Fe5Ni in Cmmm, no. 65 was studied in EAM (force field) (remark: without LO-TO splitting), where its highest-frequency Γ mode without LO–TO splitting equals 383 1/cm.
Fe7Mo in P-6m2, no. 187 (at 4 GPa) was studied in r²SCAN, where its volume equals 10.5 Å^3/atom.
Within PBEsol, YInGa2Al2As6 in Cm, no. 8 is found to have a volume of 25.2 Å^3/atom.
Zn2SSe in P3m1 was studied in mBJ, where its m_h* (harmonic average over directions) equals 0.607 m_0.
Within PBEsol, Hf4CN3 in Cmmm is found to have a lattice parameter a of 6.400 Å, a lattice parameter b of 9.038 Å, a lattice parameter c of 3.195 Å, a mass density of 13.80 g/cm^3, an average nearest-neighbor distance of 2.252 Å and a min. N–1NN distance of 2.260 Å.
TaNbO5 in P2_1/m, no. 11 (-1.5% biaxial strain in the (001) plane) was studied in PBEsol, where its lattice parameter a equals 3.841 Å, its lattice parameter b equals 3.774 Å, its lattice parameter c equals 13.12 Å, its mass density equals 6.178 g/cm^3, its average nearest-neighbor distance equals 1.899 Å and its min. O–1NN distance equals 1.815 Å.
AgMnRhO4 in Imma, no. 74 was studied in PBE+U, where its largest local spin magnetic moment μ_spin equals 3.970 μB.
Within r²SCAN, HfZr4NbN6 in Cm, no. 8 (+3% biaxial strain in the (001) plane) is found to have a calculated bandgap of 0.00 eV.